## AlNbO4 [Pnc2, #30], under uniaxial strain of +2.4% in the [100] direction, other dimensions fixed
vdW-DF-cx results
calculated smallest direct gap: 3.230 eV

## PdSiTe [F-43m, #216]
HSE06 results
energy of formation: -0.10 eV per atom

## Hg4SSeTe2 [I-42m, #121]
PET-OMat-S+D3(BJ) (machine-learned potential) results
shear modulus (Hill average): 8.59 GPa
Young's modulus (Hill average): 24.20 GPa
elastic constant C11: 52.96 GPa
elastic constant C12: 40.48 GPa
elastic constant C13: 39.91 GPa
elastic constant C33: 52.14 GPa

## RuRh3 [P4/mmm, #123]
GGA-PBEsol results
bulk modulus: 308 GPa

## HfMo2Se2Te4 [P-6m2, #187]
rVV10 results
remark: without LO-TO splitting
top optical phonon: 265 cm⁻¹

## MnPtBr6 [R-3]
PET-OMat-S (machine-learned potential) results
volume: 27.4 Å³ per atom

## LuInO2F2 [Pc]
r2SCAN+D4 results
energy of formation: -3.23 eV per atom

## Sr2B2S5 [P1, #1]
GGA-PBEsol results
hole mass (harmonic mean over directions): 0.940 m_e
shear modulus (Hill average): 11.86 GPa
Young's modulus (Hill average): 30.75 GPa
Poisson's ratio (Hill average): 0.296
longitudinal speed of sound in a polycrystal: 3.918 km/s
transverse speed of sound in a polycrystal: 2.108 km/s

## MgIr2Sn2 [P-3m1, #164], biaxially strained by -1.5% in the (11-20) plane
OFR2 results
volume: 18.3 Å³ per atom

## Cs2CaICl3 [Immm, #71]
r²SCAN results
mean electron mass: 0.46 electron masses

## MgZrZn [P4/nmm], +1.2% biaxial strain in the (001) plane
r²SCAN results
lattice constant a: 3.159 Å
lattice constant c: 11.85 Å
density: 5.080 g/cm³
mean distance to the nearest neighbour: 2.859 Å
shortest distance from Zr to its first shell of neighbours: 2.952 Å
longest distance from Zr to its first shell of neighbours: 3.222 Å

## Hf2ZrRh [P4/mmm, #123], ε_[110] = +1.6%, uniaxial
r²SCAN results
density of states within about 0.2 eV of the Fermi level: 0.875 states/eV per atom
mean Fermi velocity: 3.596 10⁵ m/s
energy relative to the unstrained cell: 1.913 meV/atom
uniaxial stress, positive in tension: 1.965 GPa

## Ruddlesden-Popper Rb3Cd2Cl7
r2SCAN+rVV10 results
energy of formation: -1.90 eV per atom

## LiZnP [P6_3mc, #186]
GGA-PBEsol results
lowest optical phonon at the zone centre (negative if imaginary): 116.4 cm⁻¹
mean lattice thermal conductivity at 300 K: 5.884 W/(m K)
lattice thermal conductivity across the c axis at 300 K: 5.837 W/(m K)
lattice thermal conductivity along the c axis at 300 K: 5.979 W/(m K)
mean lattice thermal conductivity at 300 K with a single isotope of each element: 5.992 W/(m K)

## CaPbC4N4S4 [C2, #5]
LDA results
remark: doubtful: it includes the strain energy of another functional's geometry
energy of formation: -0.19 eV per atom

## Pd3TeSe5 [P3m1], on the lattice of Pt3TeSe5
rVV10 results
remark: without LO-TO splitting
top optical phonon: 203 cm⁻¹